First-principles data

- Cu2Ga2SeTe3 (Cm): DFT-PBEsol (remark: doubtful: it relaxed to a cell whose proportions differ from the given one's by over 8%) formation energy -0.27 eV per atom
- ordered LuIn0.5Ga0.5 (#123): DFT (LDA) (remark: doubtful: it includes the strain energy of another functional's geometry) formation energy -0.52 eV per atom
- Ag2CuSn9 (C2/m): PET-OMat-S (machine-learned potential) formation energy 0.08 eV per atom
- Ti3PbO (#221): hybrid DFT (HSE06) (remark: doubtful: it includes the strain energy of another functional's geometry) formation energy -1.07 eV per atom
- Zr3VC3N (#160): DFT (r2SCAN) formation energy -1.14 eV per atom
- HfZr2Ag (#123): DFT (r2SCAN) formation energy -0.08 eV per atom
- Ti7Ru (#139): r2SCAN-L formation energy -0.11 eV per atom
- Cr3Ru (#63): PET-OMat-S (machine-learned potential) formation energy 0.11 eV per atom
- Ti8Ir3Cu5 (#99): DFT (LDA) (remark: doubtful: it includes the strain energy of another functional's geometry) formation energy -0.30 eV per atom
- Pd2AuCuSn4 (#149): DFT (r2SCAN) formation energy -0.28 eV per atom
- Al6Si5 (R-3c): r2SCAN+D3(BJ) (remark: doubtful: it includes the strain energy of another functional's geometry) formation energy 0.16 eV per atom
- Pb2HgSnTe4 (#10): N12 formation energy -0.20 eV per atom
- ordered Ti0.5Zr0.5N (#12): DFT (r2SCAN) formation energy -1.93 eV per atom
- Ti2Mo2SSe7 (#156): r2SCAN+D3(BJ) formation energy -0.97 eV per atom
- Y2Zn2Pb (P4/mbm): r2SCAN+rVV10 formation energy -0.53 eV per atom
- Ti3ZrBi2P2 (#164), P3m1 atomic arrangement with 4% mixed pairs: DFT (r2SCAN) (remark: doubtful: a label or description may not fit the structure that was computed) formation energy -0.91 eV per atom
- TaVPt2Se8 (#2): SCAN+rVV10 (remark: doubtful: it includes the strain energy of another functional's geometry) formation energy -0.58 eV per atom
- Zr3PtPdNiAl3 (#190): hybrid DFT (HSE06) (remark: doubtful: it includes the strain energy of another functional's geometry) formation energy -0.95 eV per atom
- Pb3Hf2S7 (#139): PET-OMat-S (machine-learned potential) formation energy -0.88 eV per atom
- HgZn2SeTe2 (C222): DFT (r2SCAN) formation energy -0.35 eV per atom
- VRe7 (#123): TPSS (remark: doubtful: it includes the strain energy of another functional's geometry) formation energy 0.11 eV per atom
- Fe6InSb (#123): hybrid DFT (HSE06) (remark: doubtful: it includes the strain energy of another functional's geometry) formation energy 0.04 eV per atom
- Y2Ru3Cu (#166): DFT-PBEsol formation energy -0.25 eV per atom
- LiHfIrSn (F-43m): DFT (LDA) formation energy -0.79 eV per atom
- SrBi2S4 (#166): r2SCAN+rVV10 (remark: doubtful: it includes the strain energy of another functional's geometry) formation energy -1.03 eV per atom
- Pt2NiGe (#69): RPA@r2SCAN formation energy -0.33 eV per atom
- NiPdSi2 (P4mm): DFT-PBEsol formation energy -0.53 eV per atom
- Pd6SiC2 (#174): r2SCAN+rVV10 (remark: doubtful: it includes the strain energy of another functional's geometry) formation energy 0.22 eV per atom
- Ge2Hg2S3Te (Cm): PET-MAD-S 1.6 (machine-learned potential) formation energy -0.15 eV per atom
- In2Al3As4Sb (#119): SCAN (remark: doubtful: it includes the strain energy of another functional's geometry) formation energy -0.39 eV per atom
- W2RuAg (#123): DFT (r2SCAN) formation energy 0.47 eV per atom
- NaInTe (#63): PET-OMat-S (machine-learned potential) formation energy -0.58 eV per atom